{"formula": "AsRb3S11Ta2", "sg": "#9", "xc": "r2SCAN+rVV10", "cohesive energy [eV atom⁻¹]": 4.30}
{"formula": "L12 trinickel aluminide", "case": "on the r2SCAN structure", "xc": "RPA", "cohesive energy [eV atom⁻¹]": 4.43, "experiment": "cohesive energy = 4.62 eV per atom (L1_2)"}
{"formula": "cubic silicon diarsenide", "xc": "r2SCAN+rVV10", "cohesive energy [eV atom⁻¹]": 3.64}
{"formula": "orthorhombic iron disilicide", "xc": "DFT-r2SCAN", "cohesive energy [eV atom⁻¹]": 4.95}
{"formula": "K2NiF4-type distrontium ruthenate", "xc": "r2SCAN+rVV10", "cohesive energy [eV atom⁻¹]": 5.55}
{"formula": "FeB-type hafnium monosilicide", "xc": "r2SCAN+rVV10", "cohesive energy [eV atom⁻¹]": 6.63}
{"formula": "Ba3ClInS4", "sg": "#140", "xc": "DFT-r2SCAN", "cohesive energy [eV atom⁻¹]": 4.51}
{"formula": "defect chalcopyrite mercury gallium selenide", "sg": "#82", "xc": "r2SCAN+rVV10", "cohesive energy [eV atom⁻¹]": 3.11}